DFT results

Co5Al4Ge (P4/mmm) was studied in HISS (remark: doubtful), where its near-EF spin polarization equals -15.80 %.
Ir5Co7 (P3m1) was studied in TM (remark: not the ground state), where its near-Fermi-level density of states (DOS, window half-width ≈ 0.4 eV) equals 1.110 states/eV per atom, its near-EF spin polarization equals -11.32 % and its largest local magnetic moment (spin contribution) equals 1.810 μ_B.
Within DFT-r2SCAN, a sheet of TaMoS2Se2 (+1% uniaxial strain along a shortest lattice vector) (remark: doubtful) is found to have a vacuum work function of 5.98 eV.
Within SCAN, CsInCdCl6 (P312) (in the unit cell of CsGaCdCl6) is found to have a computed bandgap of 4.34 eV.